First-principles data

r2SCAN with independent particles and HSE06's gap, at 589 nm gives TiNbSbO6 in No. 2 a birefringence at 589 nm, if that lies below the direct gap of 0.125 and a refractive index at 589 nm, if that lies below the direct gap of 2.45.